Simulation summary

| compound | case | theory | remark | Hirshfeld moment on V [μ_B] | total magnetic moment [μ_B] |
|---|---|---|---|---|---|
| one V atom on free-standing monolayer 1T-SnS2 with two S vacancies, one in each face and as close as they can be | at its deepest site | r2SCAN+rVV10 | the spin state depends on the k-mesh; a lower state that displaces an atom of the sheet isn't counted | 1.87 | 3 |